DFT results

compound & case & theory & remark & result \\
\hline
tetragonal (P42/nmc) HfO2 with Mg on 3.12% of the cation sites, compensating vacancies on 1.56% of the O sites and uncompensated vacancies on 1.56% of the O sites & stress-free, one quasi-random Hf31MgO62 cell & r2SCAN+rVV10 & the tetragonal cell is distorted, and is tetragonal only on average; the cell is held, and may deform if free & mean Born dynamical charge of Mg 2.29 e; mean Born dynamical charge of Hf 5.18 e; mean Born dynamical charge of O -2.63 e \\
vacancy-compensated Mg-doped Pca2₁ Hf$_{0.75}$Zr$_{0.25}$O$_{2}$, Mg on 6.25% of cation sites and vacancies on 3.12% of O sites & 0 GPa, Hf$_{23}$Zr$_{7}$Mg$_{2}$O$_{62}$ quasirandom supercell, single configuration & r2SCAN+rVV10 & - & mean Born dynamical charge of Mg 2.27 e; mean Born dynamical charge of Hf 5.16 e; mean Born dynamical charge of Zr 5.24 e; mean Born dynamical charge of O -2.58 e \\